Simulation summary

At the DFT-r2SCAN level, MgNiTh2N4 (Pmm2) (+1.5% shear strain between [001] and [100]) shows a ⟨dNN⟩ of 2.184 Å, a min. Th–1NN distance of 2.282 Å and a longest Th bond length in the first coordination shell of 2.782 Å.